Formula; Symmetry; Case; Theory; Remark; Oxygen-17 hyperfine interaction tensor eigenvalue closest to zero [MHz]; Oxygen-17 hyperfine interaction tensor eigenvalue with the middle absolute value [MHz]; Principal component of A(¹⁷O) with the largest absolute value [MHz]; Core spin-polarisation contribution to A_iso(¹⁷O) [MHz]
ordered Hf0.5Zr0.5O2; Pc, no. 7; magnesium incorporated on the hafnium sublattice complexed with tungsten incorporated on the hafnium sublattice, polar orthorhombic phase, Hf and Zr in alternate (001) planes, charge -1, spin 1/2, about C1 symmetry, nucleus: O with 1 W at 2.06 Å, 2 Zr at 2.17 to 2.30 Å and 1 Hf at 2.29 Å, 2.06 Å from the atom with the most spin; HSE06; -; 4.69; 6.07; -9.57; 2.21
GaInO4Zn; P2/m, no. 10; lithium incorporated on the zinc sublattice complexed with tin incorporated on the gallium sublattice, Ga and Zn ordered in rows, charge +1, spin 1/2, about C1 symmetry, nucleus: O with 2 Ga at 1.97 to 1.98 Å and 1 Li at 2.14 Å, with the most spin; HSE06; -; 70.5; 72.5; -301; 107
c-In2O3; -; beryllium incorporated on the indium sublattice, charge 0, spin 1/2, on the In site with 6 O at a mean 2.19 Å, about C1 symmetry, nucleus: O with 3 In at 2.18 to 2.25 Å, with the most spin; HSE06; a lower, rearranged state exists; 76.7; 77.4; -305; 110
ZrSiO4; I41/amd; La on Zr's site next to N on O's site, charge 0, spin 1, about Cs symmetry, nucleus: O with 1 Si at 1.61 Å, 1 Zr at 2.16 Å and 1 La at 2.34 Å, 2.76 Å from the atom with the most spin; HSE06; the ground state is unsure; 0.03; -0.15; -3.25; 0.92
B1 MgO; -; nitrogen incorporated on the oxygen sublattice complexed with the magnesium vacancy, charge 0, spin 1/2, about Cs symmetry, nucleus: O with 5 Mg at 1.99 to 2.06 Å, 2.99 Å from the atom with the most spin; HSE06; this charge is never the stable one; -4.48; -4.51; -16.1; 2.97
anatase O2Ti; I41/amd, no. 141; nickel incorporated on the titanium sublattice, charge +1, spin 1/2, about Cs symmetry, nucleus: O with 1 Ni at 1.84 Å and 2 Ti at 1.95 to 1.97 Å, 3.65 Å from the atom with the most spin; HSE06; a lower, rearranged state exists; 4.23; 4.93; 12.9; -2.18
monoclinic O2Zr; -; chromium incorporated on the zirconium sublattice, charge +1, spin 1/2, about C1 symmetry, nucleus: O with 1 Cr at 1.84 Å and 2 Zr at 2.11 to 2.13 Å, 1.84 Å from the atom with the most spin; HSE06; -; 4.52; -7.98; 15.7; -3.30
sapphire (Al2O3); -; hafnium incorporated on the aluminum sublattice complexed with hafnium incorporated on the aluminum sublattice, charge +1, spin 1/2, about D3 symmetry, nucleus: O with 4 Al at 1.87 to 1.98 Å, 3.59 Å from the atom with the most spin, mean of 3 alike; HSE06; -; -0.91; -0.96; -1.56; -0.06